Simulation summary

With r²SCAN+rVV10, we obtain for C4H7N5O2 (P21/c) an effective electron mass at 17° to the [101] direction of 1.3 mₑ, an effective mass of electrons along the crystallographic b axis of 13 mₑ and an effective electron mass at 19° to the [10−1] direction of 15 mₑ.

With r²SCAN+rVV10, we obtain for cubic cesium ruthenium chloride Cs2RuCl6 (No. 225) a net spin moment of 0.0 Bohr magnetons per atom.

With DFT-HSE06, we obtain for triclinic S4Br2O15 (No. 1) a calculated VBM–CBM gap of 4.1 eV.

Calculations on KTl2NpBr8 (C2/m) with r²SCAN+rVV10 yield a saturation magnetic polarisation J_s of 0.10 T.